Relaxed structures from a DFT study of Mo on Ga's site in GaAs (F-43m)

They can include metastable forms and reference structures, such as a clean host or a free molecule. Learned potentials proposed many of the starting structures, and made any amorphous part.

A periodic cell (As128Ga127Mo, net moment 1 μB), relaxed in HSE06:
256
Lattice="-11.3671 11.3671 11.3671 11.3671 -11.3671 11.3671 11.3671 11.3671 -11.3671" pbc="T T T"
Ga 11.368 8.519 -8.513
Ga 8.518 11.369 -8.513
As 7.104 7.104 -7.103
As 12.789 7.1 -7.094
As 9.944 9.944 -7.098
As 7.099 12.789 -7.093
Ga 5.683 5.683 -5.683
Ga 11.364 5.68 -5.677
Ga 8.523 8.524 -5.681
Ga 5.679 11.365 -5.677
As 7.103 4.262 -4.262
As 12.788 4.261 -4.26
As 4.261 7.103 -4.262
As 9.944 7.103 -4.259
As 7.103 9.945 -4.259
As 4.26 12.788 -4.26
Ga 11.366 2.84 -2.84
Ga 17.049 2.842 -2.843
Ga 8.524 5.682 -2.84
Ga 14.208 5.683 -2.84
Ga 5.681 8.524 -2.84
Ga 11.366 8.525 -2.84
Ga 2.839 11.367 -2.84
Ga 8.524 11.367 -2.84
Ga 5.683 14.209 -2.84
Ga 2.842 17.05 -2.843
As 1.42 1.42 -1.42
As 7.103 1.42 -1.421
As 12.788 1.42 -1.42
As 4.261 4.261 -1.423
As 9.945 4.261 -1.42
As 15.629 4.262 -1.421
As 1.419 7.104 -1.421
As 7.102 7.103 -1.42
As 12.787 7.104 -1.42
As 4.261 9.946 -1.42
As 9.945 9.946 -1.42
As 1.42 12.789 -1.42
As 7.103 12.788 -1.42
As 4.261 15.63 -1.421
Mo 0 0 0
Ga 5.682 0 0
Ga 11.367 0 0
Ga 17.051 0 0
Ga 2.847 2.848 0.014
Ga 8.524 2.841 0
Ga 14.209 2.841 0.001
Ga -0.001 5.682 0
Ga 5.682 5.682 0.002
Ga 11.367 5.682 0
Ga 2.84 8.524 0
Ga 8.524 8.524 0.001
Ga 0 11.367 0
Ga 5.682 11.367 0
Ga 2.84 14.21 0.001
Ga 0 17.052 0
As 1.42 -1.42 1.42
As 7.103 -1.42 1.422
As 12.788 -1.42 1.42
As 18.469 -1.419 1.426
As -1.421 1.42 1.42
As 4.264 1.419 1.426
As 9.945 1.42 1.42
As 15.63 1.42 1.422
As 1.418 4.265 1.426
As 7.104 4.262 1.421
As 12.788 4.261 1.42
As -1.42 7.104 1.422
As 4.261 7.104 1.421
As 9.946 7.104 1.42
As 1.42 9.945 1.42
As 7.103 9.946 1.42
As -1.42 12.789 1.42
As 4.261 12.788 1.42
As 1.419 15.631 1.422
As -1.419 18.469 1.426
Ga 5.682 -2.839 2.844
Ga 11.366 -2.84 2.84
Ga 17.049 -2.842 2.843
Ga 8.524 0 2.843
Ga 14.209 0 2.843
Ga 5.684 2.842 2.843
Ga 11.367 2.84 2.84
Ga 17.051 2.839 2.844
Ga -2.839 5.683 2.844
Ga 2.841 5.684 2.843
Ga 8.525 5.683 2.84
Ga 14.209 5.682 2.84
Ga 0 8.525 2.843
Ga 5.683 8.525 2.84
Ga 11.367 8.525 2.841
Ga -2.84 11.367 2.84
Ga 2.839 11.367 2.84
Ga 8.524 11.367 2.841
Ga -0.001 14.21 2.843
Ga 5.681 14.21 2.84
Ga -2.842 17.05 2.843
Ga 2.838 17.052 2.843
Ga 2.848 -0.002 2.854
Ga -0.002 2.848 2.854
As 7.103 -4.262 4.262
As 12.788 -4.26 4.26
As 4.267 -1.422 4.274
As 9.946 -1.42 4.262
As 15.629 -1.421 4.265
As 1.422 1.423 4.269
As 7.105 1.421 4.265
As 12.787 1.42 4.262
As -1.422 4.267 4.273
As 4.262 4.263 4.264
As 9.945 4.261 4.26
As 15.63 4.262 4.262
As -4.262 7.103 4.262
As 1.421 7.105 4.265
As 7.103 7.103 4.26
As 12.789 7.103 4.26
As -1.421 9.946 4.262
As 4.26 9.946 4.26
As 9.946 9.947 4.26
As -4.261 12.788 4.26
As 1.42 12.788 4.262
As 7.103 12.79 4.26
As -1.422 15.629 4.265
As 4.262 15.631 4.262
Ga 5.683 -5.683 5.684
Ga 2.842 -2.842 5.69
Ga 8.524 -2.841 5.683
Ga 14.208 -2.842 5.685
Ga -0.001 0 5.685
Ga 5.687 0.002 5.69
Ga 11.367 0 5.684
Ga -2.843 2.842 5.69
Ga 2.843 2.843 5.687
Ga 8.526 2.842 5.685
Ga 14.209 2.841 5.683
Ga -5.684 5.683 5.684
Ga 0.002 5.687 5.69
Ga 5.683 5.684 5.684
Ga 11.369 5.68 5.678
Ga -2.841 8.525 5.683
Ga 2.842 8.526 5.684
Ga 8.524 8.525 5.677
Ga 0 11.367 5.684
Ga 5.679 11.369 5.678
Ga -2.843 14.208 5.685
Ga 2.841 14.209 5.683
As 7.104 -7.104 7.104
As 4.263 -4.264 7.107
As 9.945 -4.262 7.103
As 1.42 -1.42 7.107
As 7.106 -1.421 7.107
As 12.787 -1.421 7.105
As -1.421 1.42 7.107
As 4.263 1.423 7.108
As 9.946 1.421 7.105
As -4.264 4.264 7.107
As 1.422 4.264 7.108
As 7.105 4.264 7.105
As 12.788 4.262 7.103
As -7.105 7.104 7.104
As -1.422 7.107 7.107
As 4.263 7.105 7.105
As 9.945 7.1 7.094
As -4.263 9.946 7.103
As 1.42 9.947 7.105
As 7.099 9.945 7.094
As -1.421 12.787 7.105
As 4.262 12.789 7.103
Ga 8.525 -5.683 8.524
Ga 14.205 -5.685 8.524
Ga 5.684 -2.842 8.527
Ga 11.366 -2.842 8.525
Ga 2.842 0 8.527
Ga 8.527 0 8.527
Ga 0 2.842 8.527
Ga 5.685 2.843 8.527
Ga 11.367 2.842 8.525
Ga -2.842 5.684 8.527
Ga 2.842 5.685 8.527
Ga 8.528 5.685 8.524
Ga -5.683 8.525 8.524
Ga 0 8.527 8.527
Ga 5.684 8.528 8.524
Ga 11.365 8.519 8.514
Ga -2.843 11.367 8.525
Ga 2.842 11.368 8.525
Ga 8.518 11.365 8.514
Ga -5.685 14.206 8.524
As 9.948 -7.102 9.942
As 7.105 -4.263 9.947
As 4.263 -1.421 9.947
As 9.947 -1.422 9.947
As 1.421 1.422 9.947
As 7.105 1.421 9.947
As -1.421 4.263 9.947
As 4.264 4.264 9.947
As 9.947 4.264 9.946
As -4.263 7.105 9.947
As 1.421 7.106 9.947
As 7.106 7.106 9.945
As 12.785 7.102 9.942
As -7.103 9.948 9.942
As -1.422 9.947 9.947
As 4.263 9.947 9.946
As 9.946 9.947 9.947
As 7.102 12.786 9.942
Ga 8.519 -8.519 11.354
Ga 5.684 -5.685 11.366
Ga 2.842 -2.843 11.367
Ga 8.526 -2.843 11.368
Ga 0 0 11.367
Ga 5.684 0 11.367
Ga -2.843 2.843 11.367
Ga 2.842 2.843 11.368
Ga 8.526 2.843 11.367
Ga -5.685 5.685 11.366
Ga 0 5.685 11.367
Ga 5.684 5.685 11.369
Ga -8.52 8.519 11.354
Ga -2.843 8.526 11.368
Ga 2.842 8.526 11.367
Ga 8.519 8.519 11.381
As 7.105 -7.106 12.79
As 4.264 -4.264 12.787
As 1.421 -1.421 12.787
As 7.105 -1.421 12.787
As -1.422 1.422 12.787
As 4.263 1.421 12.787
As -4.265 4.264 12.787
As 1.42 4.263 12.787
As 7.105 4.263 12.788
As -7.106 7.106 12.79
As -1.422 7.106 12.787
As 4.262 7.105 12.788
Ga 5.685 -2.843 14.207
Ga 2.842 0 14.208
Ga -0.001 2.842 14.208
Ga 5.684 2.842 14.207
Ga -2.843 5.685 14.207
Ga 2.841 5.684 14.207
As 4.263 -1.422 15.627
As 1.42 1.42 15.627
As -1.423 4.264 15.627
As 4.263 4.264 15.627
Ga 2.843 -2.843 17.048
Ga 0 0 17.049
Ga 5.687 -0.002 17.045
Ga -2.844 2.843 17.048
Ga 2.842 2.842 17.044
Ga -0.003 5.687 17.045
As 1.422 -1.423 18.466
As -1.423 1.423 18.466
As 4.267 1.422 18.461
As 1.421 4.267 18.461
Ga 2.848 0.002 19.881
Ga 0.001 2.848 19.881

A periodic cell (As128Ga127Mo, charge -1), relaxed in HSE06:
256
Lattice="-11.3671 11.3671 11.3671 11.3671 -11.3671 11.3671 11.3671 11.3671 -11.3671" pbc="T T T"
Ga 11.385 8.528 -8.527
Ga 8.527 11.386 -8.527
As 7.106 7.107 -7.107
As 12.788 7.096 -7.096
As 9.945 9.945 -7.109
As 7.096 12.789 -7.096
Ga 5.687 5.687 -5.687
Ga 11.369 5.68 -5.679
Ga 8.531 8.531 -5.69
Ga 5.679 11.37 -5.679
As 7.106 4.264 -4.264
As 12.788 4.259 -4.259
As 4.264 7.106 -4.264
As 9.946 7.105 -4.264
As 7.104 9.946 -4.264
As 4.258 12.788 -4.258
Ga 5.683 2.844 -2.844
Ga 11.368 2.839 -2.839
Ga 17.057 2.836 -2.836
Ga 2.844 5.683 -2.844
Ga 8.527 5.685 -2.843
Ga 14.21 5.682 -2.84
Ga 5.685 8.527 -2.843
Ga 11.368 8.526 -2.845
Ga 2.839 11.368 -2.839
Ga 8.526 11.369 -2.845
Ga 5.682 14.21 -2.84
Ga 2.836 17.057 -2.836
As 1.408 1.409 -1.409
As 7.1 1.42 -1.42
As 12.79 1.42 -1.419
As 18.476 1.422 -1.421
As 4.271 4.271 -1.421
As 9.946 4.262 -1.42
As 15.631 4.262 -1.421
As 1.42 7.101 -1.42
As 7.108 7.108 -1.421
As 12.787 7.105 -1.421
As 4.262 9.946 -1.42
As 9.947 9.948 -1.423
As 1.419 12.79 -1.419
As 7.105 12.788 -1.421
As 4.262 15.631 -1.421
As 1.421 18.476 -1.421
Mo 0 0 0
Ga 5.671 0 0
Ga 11.367 0 0
Ga 17.062 0 0
Ga 2.839 2.839 -0.019
Ga 8.521 2.841 -0.001
Ga 14.212 2.841 0.002
Ga 0 5.672 0
Ga 5.687 5.687 -0.002
Ga 11.367 5.684 0
Ga 2.841 8.522 -0.001
Ga 8.528 8.528 -0.001
Ga 0 11.367 0
Ga 5.683 11.367 0
Ga 2.841 14.212 0.002
Ga 0 17.062 0
As 1.409 -1.409 1.409
As 7.101 -1.42 1.421
As 12.79 -1.419 1.42
As 18.476 -1.422 1.422
As -1.409 1.409 1.409
As 4.258 1.422 1.422
As 9.944 1.419 1.42
As 15.633 1.42 1.421
As 1.421 4.258 1.422
As 7.103 4.262 1.421
As 12.788 4.262 1.421
As -1.421 7.101 1.421
As 4.262 7.103 1.421
As 9.946 7.105 1.421
As 1.419 9.944 1.42
As 7.105 9.947 1.421
As -1.42 12.79 1.42
As 4.262 12.788 1.421
As 1.42 15.633 1.421
As -1.422 18.476 1.422
Ga 5.683 -2.844 2.845
Ga 11.368 -2.839 2.839
Ga 17.057 -2.836 2.836
Ga 2.839 -0.019 2.839
Ga 8.521 -0.002 2.841
Ga 14.212 0.002 2.841
Ga -0.019 2.839 2.84
Ga 5.677 2.836 2.836
Ga 11.366 2.839 2.839
Ga 17.051 2.844 2.845
Ga -2.845 5.683 2.845
Ga 2.836 5.677 2.836
Ga 8.523 5.682 2.84
Ga 14.207 5.685 2.844
Ga -0.002 8.522 2.841
Ga 5.682 8.524 2.84
Ga 11.365 8.526 2.846
Ga -2.839 11.368 2.839
Ga 2.839 11.366 2.839
Ga 8.526 11.365 2.846
Ga 0.001 14.213 2.841
Ga 5.685 14.207 2.844
Ga -2.836 17.057 2.836
Ga 2.844 17.051 2.845
As 7.106 -4.264 4.265
As 12.788 -4.259 4.259
As 4.271 -1.422 4.271
As 9.946 -1.42 4.262
As 15.631 -1.421 4.263
As 1.421 1.422 4.258
As 7.103 1.421 4.262
As 12.788 1.421 4.262
As -1.422 4.271 4.271
As 4.26 4.26 4.261
As 9.945 4.259 4.259
As 15.627 4.265 4.265
As -4.265 7.106 4.265
As 1.421 7.103 4.262
As 7.102 7.103 4.261
As 12.788 7.105 4.264
As -1.421 9.946 4.262
As 4.258 9.946 4.259
As 9.946 9.947 4.267
As -4.259 12.788 4.259
As 1.42 12.788 4.262
As 7.105 12.788 4.264
As -1.421 15.631 4.262
As 4.264 15.628 4.265
Ga 5.687 -5.687 5.687
Ga 11.369 -5.68 5.68
Ga 2.844 -2.844 5.683
Ga 8.527 -2.843 5.685
Ga 14.21 -2.84 5.682
Ga 0 0 5.672
Ga 5.687 -0.002 5.688
Ga 11.367 0 5.684
Ga -2.845 2.844 5.683
Ga 2.836 2.836 5.677
Ga 8.523 2.84 5.682
Ga 14.207 2.843 5.685
Ga -5.687 5.687 5.687
Ga -0.003 5.687 5.687
Ga 5.68 5.68 5.68
Ga 11.364 5.68 5.68
Ga -2.844 8.527 5.685
Ga 2.84 8.524 5.682
Ga 8.522 8.523 5.684
Ga -5.68 11.37 5.68
Ga 0 11.367 5.684
Ga 5.679 11.365 5.68
Ga -2.84 14.21 5.682
Ga 2.843 14.207 5.685
As 7.107 -7.107 7.107
As 12.788 -7.096 7.096
As 4.264 -4.264 7.107
As 9.946 -4.264 7.105
As 1.42 -1.42 7.101
As 7.108 -1.421 7.108
As 12.787 -1.421 7.105
As -1.421 1.42 7.101
As 4.262 1.421 7.103
As 9.946 1.421 7.105
As -4.265 4.264 7.107
As 1.421 4.262 7.103
As 7.102 4.261 7.103
As 12.788 4.264 7.105
As -7.107 7.107 7.107
As -1.422 7.108 7.108
As 4.26 7.103 7.103
As 9.945 7.096 7.096
As -4.264 9.946 7.105
As 1.421 9.947 7.105
As 7.096 9.946 7.096
As -7.096 12.789 7.096
As -1.422 12.788 7.105
As 4.264 12.788 7.105
Ga 11.386 -8.528 8.528
Ga 8.531 -5.69 8.531
Ga 5.685 -2.843 8.527
Ga 11.368 -2.845 8.526
Ga 2.841 -0.002 8.522
Ga 8.528 -0.001 8.528
Ga -0.002 2.841 8.522
Ga 5.682 2.84 8.524
Ga 11.365 2.845 8.526
Ga -2.844 5.685 8.527
Ga 2.84 5.682 8.524
Ga 8.522 5.684 8.523
Ga -5.69 8.531 8.531
Ga -0.001 8.528 8.528
Ga 5.684 8.523 8.523
Ga 11.348 8.528 8.528
Ga 8.527 11.348 8.528
Ga -8.528 11.386 8.528
Ga -2.846 11.369 8.526
Ga 2.845 11.366 8.526
As 9.945 -7.109 9.946
As 7.104 -4.264 9.946
As 4.262 -1.42 9.946
As 9.947 -1.423 9.948
As 1.419 1.419 9.944
As 7.105 1.421 9.947
As -1.421 4.262 9.946
As 4.259 4.259 9.946
As 9.946 4.266 9.947
As -4.264 7.105 9.946
As 1.421 7.105 9.947
As 7.096 7.096 9.946
As -7.109 9.945 9.946
As -1.423 9.948 9.948
As 4.266 9.947 9.947
As 9.958 9.958 9.958
Ga 8.527 8.528 11.349
Ga 8.527 -8.528 11.386
Ga 5.679 -5.68 11.37
Ga 2.839 -2.839 11.368
Ga 8.526 -2.845 11.369
Ga 0 0 11.367
Ga 5.683 0 11.367
Ga -2.839 2.839 11.368
Ga 2.839 2.839 11.366
Ga 8.526 2.845 11.366
Ga -5.68 5.68 11.37
Ga 0 5.684 11.367
Ga 5.679 5.68 11.365
Ga -8.528 8.528 11.386
Ga -2.846 8.526 11.369
Ga 2.845 8.526 11.366
As 7.096 -7.096 12.789
As 4.258 -4.259 12.789
As 1.419 -1.419 12.79
As 7.105 -1.421 12.788
As -1.42 1.419 12.79
As 4.262 1.421 12.788
As -4.259 4.259 12.789
As 1.42 4.262 12.789
As 7.105 4.264 12.788
As -7.096 7.096 12.789
As -1.421 7.105 12.788
As 4.264 7.105 12.788
Ga 5.682 -2.84 14.211
Ga 2.841 0.002 14.213
Ga 0.001 2.841 14.213
Ga 5.685 2.843 14.207
Ga -2.84 5.682 14.211
Ga 2.843 5.685 14.207
As 4.262 -1.421 15.631
As 1.42 1.42 15.634
As -1.421 4.262 15.631
As 4.264 4.264 15.628
Ga 2.836 -2.836 17.057
Ga 0 0 17.063
Ga -2.836 2.836 17.057
Ga 2.844 2.844 17.052
As 1.421 -1.422 18.477
As -1.422 1.422 18.477

A periodic cell (As128Ga127Mo, charge +1, net moment 2 μB), relaxed in DD-r2SCAN (8.6% exact exchange):
256
Lattice="-11.3151 11.3151 11.3151 11.3151 -11.3151 11.3151 11.3151 11.3151 -11.3151" pbc="T T T"
Ga 11.289 8.465 -8.464
Ga 8.464 11.29 -8.464
As 7.068 7.069 -7.069
As 12.732 7.069 -7.069
As 9.898 9.899 -7.059
As 7.069 12.733 -7.069
Ga 5.654 5.654 -5.654
Ga 11.308 5.655 -5.654
Ga 5.654 11.309 -5.654
Ga 8.478 8.479 -5.647
As 7.07 4.242 -4.242
As 12.728 4.244 -4.244
As 4.242 7.071 -4.242
As 9.899 7.07 -4.239
As 7.07 9.9 -4.239
As 4.244 12.729 -4.244
Ga 5.662 2.826 -2.826
Ga 11.313 2.829 -2.829
Ga 16.962 2.837 -2.837
Ga 2.826 5.662 -2.826
Ga 8.484 5.655 -2.825
Ga 14.14 5.661 -2.83
Ga 5.654 8.485 -2.825
Ga 11.313 8.485 -2.825
Ga 2.829 11.314 -2.829
Ga 8.485 11.314 -2.825
Ga 5.66 14.141 -2.83
Ga 2.836 16.963 -2.836
As 1.425 1.425 -1.425
As 7.076 1.415 -1.414
As 12.728 1.415 -1.415
As 18.374 1.417 -1.416
As 4.246 4.247 -1.417
As 9.901 4.243 -1.414
As 15.554 4.245 -1.415
As 1.414 7.077 -1.414
As 7.071 7.071 -1.414
As 12.728 7.072 -1.413
As 4.243 9.902 -1.414
As 9.9 9.9 -1.413
As 1.415 12.728 -1.415
As 7.072 12.729 -1.413
As 4.245 15.555 -1.415
As 1.416 18.375 -1.416
Mo 0 0 0
Ga 5.669 0 0
Ga 11.315 0 0
Ga 16.961 0 0
Ga 8.489 2.83 0.002
Ga 14.14 2.83 -0.001
Ga 2.85 2.851 0.026
Ga 0 5.669 0
Ga 5.66 5.661 0.007
Ga 11.315 5.658 0
Ga 2.829 8.49 0.002
Ga 8.486 8.486 0.002
Ga 0 11.315 0
Ga 5.657 11.315 0
Ga 2.829 14.141 -0.001
Ga 0 16.961 0
As 1.425 -1.424 1.425
As 7.076 -1.414 1.415
As 12.728 -1.415 1.415
As 18.374 -1.417 1.417
As -1.425 1.425 1.425
As 4.256 1.417 1.417
As 9.902 1.415 1.415
As 15.553 1.414 1.415
As 7.075 4.245 1.416
As 12.728 4.243 1.414
As 1.416 4.256 1.417
As -1.415 7.077 1.415
As 4.245 7.076 1.416
As 9.901 7.072 1.414
As 1.415 9.902 1.415
As 7.072 9.902 1.414
As -1.415 12.728 1.415
As 4.243 12.729 1.414
As 1.414 15.554 1.415
As -1.417 18.374 1.417
Ga 5.662 -2.826 2.826
Ga 11.313 -2.829 2.829
Ga 16.962 -2.837 2.837
Ga 8.489 0.002 2.83
Ga 14.14 -0.001 2.83
Ga 5.667 2.837 2.837
Ga 11.316 2.829 2.829
Ga 16.968 2.826 2.826
Ga -2.826 5.662 2.826
Ga 2.836 5.668 2.837
Ga 8.489 5.661 2.831
Ga 14.145 5.655 2.826
Ga 0.001 8.49 2.83
Ga 5.66 8.49 2.831
Ga 11.316 8.486 2.826
Ga -2.83 11.314 2.829
Ga 2.829 11.317 2.829
Ga 8.485 11.317 2.826
Ga -0.002 14.141 2.83
Ga 5.654 14.146 2.826
Ga -2.837 16.963 2.837
Ga 2.826 16.968 2.826
Ga 2.85 0.026 2.851
Ga 0.025 2.851 2.851
As 7.07 -4.242 4.242
As 12.729 -4.244 4.244
As 4.246 -1.417 4.247
As 9.901 -1.414 4.243
As 15.554 -1.415 4.245
As 7.075 1.416 4.245
As 12.728 1.414 4.243
As -1.418 4.246 4.246
As 4.246 4.247 4.247
As 9.901 4.244 4.244
As 15.559 4.242 4.242
As -4.242 7.071 4.242
As 1.415 7.076 4.245
As 7.073 7.074 4.245
As 12.73 7.07 4.24
As -1.414 9.902 4.243
As 4.244 9.902 4.244
As 9.9 9.901 4.239
As -4.244 12.729 4.244
As 1.413 12.729 4.243
As 7.07 12.731 4.24
As -1.416 15.555 4.245
As 4.241 15.559 4.242
As 1.416 1.417 4.256
Ga 5.654 -5.654 5.654
Ga 11.308 -5.654 5.655
Ga 2.826 -2.826 5.662
Ga 8.484 -2.825 5.655
Ga 14.14 -2.83 5.661
Ga 0 0 5.669
Ga 5.66 0.007 5.661
Ga 11.315 0 5.658
Ga -2.826 2.826 5.662
Ga 2.837 2.837 5.668
Ga 8.489 2.831 5.661
Ga 14.145 2.826 5.655
Ga -5.654 5.654 5.654
Ga 0.006 5.661 5.661
Ga 5.661 5.661 5.661
Ga 11.321 5.655 5.655
Ga -2.826 8.485 5.655
Ga 2.83 8.49 5.661
Ga 8.489 8.489 5.653
Ga -5.655 11.309 5.655
Ga 0 11.315 5.658
Ga 5.654 11.322 5.655
Ga -2.831 14.141 5.661
Ga 2.825 14.146 5.655
As 7.068 -7.069 7.069
As 12.732 -7.069 7.069
As 4.241 -4.242 7.071
As 9.899 -4.239 7.07
As 1.414 -1.414 7.077
As 7.071 -1.414 7.071
As 12.729 -1.413 7.072
As -1.415 1.415 7.077
As 4.245 1.416 7.076
As 9.901 1.414 7.072
As -4.242 4.242 7.071
As 1.415 4.245 7.076
As 7.073 4.244 7.074
As 12.73 4.24 7.07
As -7.069 7.069 7.069
As -1.414 7.071 7.071
As 4.244 7.073 7.074
As 9.897 7.069 7.069
As -4.24 9.9 7.07
As 1.413 9.901 7.072
As 7.069 9.898 7.069
As -7.069 12.733 7.069
As -1.414 12.729 7.072
As 4.239 12.731 7.07
Ga 11.289 -8.464 8.465
Ga 8.478 -5.647 8.479
Ga 5.654 -2.825 8.485
Ga 11.313 -2.825 8.486
Ga 2.829 0.002 8.49
Ga 8.486 0.002 8.486
Ga 0.001 2.83 8.49
Ga 5.66 2.831 8.49
Ga 11.316 2.826 8.486
Ga -2.826 5.655 8.485
Ga 2.83 5.661 8.49
Ga 8.489 5.653 8.489
Ga -5.648 8.479 8.479
Ga 0.001 8.486 8.486
Ga 5.653 8.489 8.489
Ga 11.34 8.465 8.465
Ga -8.465 11.29 8.465
Ga -2.826 11.314 8.486
Ga 2.825 11.317 8.486
Ga 8.464 11.341 8.465
As 9.898 -7.059 9.899
As 7.07 -4.239 9.9
As 4.243 -1.414 9.902
As 9.9 -1.413 9.9
As 1.415 1.415 9.902
As 7.072 1.414 9.902
As -1.414 4.243 9.902
As 4.244 4.244 9.902
As 9.9 4.239 9.901
As -4.24 7.07 9.9
As 1.413 7.072 9.902
As 7.069 7.069 9.898
As -7.06 9.899 9.899
As -1.414 9.9 9.9
As 4.238 9.901 9.901
As 9.89 9.891 9.89
Ga 8.464 -8.464 11.29
Ga 5.654 -5.654 11.309
Ga 2.829 -2.829 11.314
Ga 8.485 -2.825 11.314
Ga 0 0 11.315
Ga 5.657 0 11.315
Ga -2.83 2.829 11.314
Ga 2.829 2.829 11.317
Ga 8.485 2.826 11.317
Ga -5.655 5.655 11.309
Ga -0.001 5.658 11.315
Ga 5.654 5.655 11.322
Ga -8.465 8.465 11.29
Ga -2.826 8.486 11.314
Ga 2.825 8.485 11.317
Ga 8.464 8.465 11.341
As 7.069 -7.069 12.733
As 4.244 -4.244 12.729
As 1.415 -1.415 12.728
As 7.072 -1.413 12.729
As -1.415 1.415 12.728
As 4.243 1.414 12.729
As -4.244 4.244 12.729
As 1.413 4.243 12.729
As 7.07 4.24 12.731
As -7.069 7.069 12.733
As -1.414 7.072 12.729
As 4.239 7.07 12.731
Ga 5.66 -2.83 14.141
Ga 2.829 -0.001 14.141
Ga -0.002 2.83 14.141
Ga 5.654 2.826 14.146
Ga -2.831 5.661 14.141
Ga 2.825 5.655 14.146
As 4.245 -1.415 15.555
As 1.414 1.415 15.554
As -1.416 4.245 15.555
As 4.241 4.242 15.559
Ga 2.836 -2.836 16.963
Ga 0 0 16.961
Ga -2.837 2.837 16.963
Ga 2.826 2.826 16.968
As 1.416 -1.416 18.374
As -1.417 1.417 18.374
